compound  theory  remark  reaction energy (each species adsorbed separately) [eV]
the reaction HCl* → Cl* + H* on Ru(0001)  rev-vdW-DF2  not checked against measurements  -2.01
the reaction MoCp(CO)2(NO)* → Mo(CO)2(NO)* + (Cp)* on Mo(111)  r²SCAN+rVV10//rev-vdW-DF2  this method puts whole depositions too far uphill  -0.22